Computed values

Within G0W0@ωB97X-D3(BJ)//ωB97X-D3(BJ), gaseous AsH2(OEt) (name: ethoxyarsine) (remark: not checked against measurements) is found to have a binding energy of occupied level 10 (counted from the highest, with levels of like energy grouped) of 20.1 eV, a binding energy of occupied level 11 (counted from the highest, with levels of like energy grouped) of 20.7 eV, a binding energy of occupied level 12 (counted from the highest, with levels of like energy grouped) of 24.2 eV and a binding energy of occupied level 13 (counted from the highest, with levels of like energy grouped) of 30.9 eV.